BiSc2Se (P6_3/mmc) / r2SCAN+rVV10 / atomic volume 23 Å³ per atom
SnRh8 (I4/mmm) / DFT (r2SCAN) (remark: the magnetic order is undecided) / max. atomic moment 0.30 Bohr magnetons / saturation magnetisation μ_0M_s 0.19 T / absolute DOS spin polarization at E_F 5 % / energy of the lowest non-ferromagnetic order relative to the ferromagnetic state 4 meV per magnetic atom
In5Ag2Sr (Immm), (100) slab / DFT (r2SCAN) / vacuum work function 4.0 eV
rock salt MgS / an independent-particle absorption spectrum (r2SCAN, shifted to HSE06's gap) / calculated offset of the absorption edge above E_g 1.08 eV / refractive-index anisotropy at 589 nm 0.000 / optical constant n at 589 nm 2.32 [measured: refractive index 2.271 (at 589 nm, 298 K)]
CuPd2Zr (Pmmn) / DFT (r2SCAN) / ΔH_f -0.6 eV/atom
Zr2Mg3O7 (Cmcm) / DFT (r2SCAN) / ΔH_f -3.2 eV/atom
GaInSe3 (P6_1) / r2SCANh / static ε_r 11
PtCoHf4 (I422) / DFT (r2SCAN) / atomic volume 19 Å³ per atom
Ni2Hg2OF6 (Fd-3m) / DFT (r2SCAN) / ΔH_f -1.8 eV/atom
Cu3PSe4 (I-42m), temperature: 300 / Boltzmann equation in r2SCAN / directionally averaged lattice contribution to the thermal conductivity at 300 K (DFT, r2SCAN) 3.24 W/m-K / lowest directional κ_L at 300 K (r2SCAN, phonon BTE) 3.13 W/m-K / ratio of largest to smallest principal lattice thermal conductivity at 300 K from the phonon Boltzmann equation at the r²SCAN level 1.05 / mean relative phonon linewidth at 300 K (BTE, r2SCAN) 3.87 % / wave-like tunneling fraction of the lattice thermal conductivity at 300 K from the Boltzmann transport equation with r2SCAN 3.84 %
CrMo4V8 (C2/m) / DFT (r2SCAN) / net magnetization 0.0 μB/atom
Ga5AgS8 (P-4) / HSE06, of the electrons alone, at long wavelengths / optical birefringence 0.028 / real part of the refractive index 2.369
Mg3Fe3P4O16 (P1) / r2SCANh / atomic volume 12 Å³ per atom
Ta2Si (I4/mcm) / Eliashberg theory (on r2SCAN's linear response, with PBEsol's spin-orbit correction) / γ (r2SCAN, with SOC correction if any) 3.03 mJ/(mol K²) / anisotropic Eliashberg T_c (r2SCAN, with any spin-orbit correction) 0.0 K / λ_e-ph 0.27 / isotropic Eliashberg T_c 0.0 K / r2SCAN λ⟨ω²⟩ with spin-orbit correction where applied 110 meV² / Allen-Dynes logarithmic average frequency ω_ln (r2SCAN, any SOC correction included) 16.0 meV
Y12Ni6Zn (Im-3) / DFT (r2SCAN) / density 5.44 g cm⁻³ / energy relative to competing phases 16 meV/atom / energy of cohesion 4.42 eV/atom / DOS at E_F 1.02 per eV per atom
Sr2GeO4 (P2_1/c), (010) slab / DFT (r2SCAN) / surface energy σ 0.9 J m-2